With PBEsol on HSE06 geometries, we obtain for substitutional vanadium on the B site in c-BN (charge 0, spin 1, about Td symmetry, nucleus: N with 3 B at 1.52 Å and 1 V at 1.83 Å, 1.83 Å from the atom with the most spin, mean of 4 alike) an a_iso(¹⁴N) of -3.28 MHz, an axial part b of the ¹⁴N hyperfine interaction (A∥ = a_iso + 2b) of -0.31 MHz, a quadrupolar coupling constant CQ for nitrogen-14 of -1.96 MHz and an integrated spin magnetization in the atom's Voronoi volume of 0.024 electrons.

Calculations on the F-Sc pair (Fᵢ–Sc_Ga) in alpha-GaN (charge 0, spin 1/2, about Cs symmetry, nucleus: N with 4 Ga at 1.93 to 1.96 Å, 2.77 Å from the atom with the most spin) with PBEsol on HSE06 geometries (remark: this charge is never the stable one) yield an a_iso(¹⁴N) of 11.9 MHz, an axial part b of the ¹⁴N hyperfine interaction (A∥ = a_iso + 2b) of 4.78 MHz, a quadrupolar coupling constant CQ for nitrogen-14 of 0.18 MHz and an integrated spin magnetization in the atom's Voronoi volume of 0.092 electrons.

With r²SCAN on HSE06 geometries, we obtain for the Y-C pair (Y_Al–C_N) in wurtzite AlN (charge 0, spin 1/2, about C3v symmetry, nucleus: N with 4 Al at 1.88 to 1.90 Å, 2.88 Å from the atom with the most spin, mean of 3 alike) (remark: in a test radical the isotropic part was over 25% off the all-electron value) an a_iso(¹⁴N) of 8.36 MHz and an axial part b of the ¹⁴N hyperfine interaction (A∥ = a_iso + 2b) of 2.71 MHz.